Simulation summary

Compound & Case & Method & Remark & Quadrupole coupling C_Q of ¹¹⁵In [MHz] & Field-gradient asymmetry η \\
\hline
underdense amorphous InGaZnO$_{4}$ of density 5.24 g/cm³ & In atom (bonded to 5 O at 2.05 to 2.29 Å), pristine, quenched model 2 & r2SCAN meta-GGA & such values missed their lab check, which had only other elements; a learned potential made the glass & -189 & 0.38 \\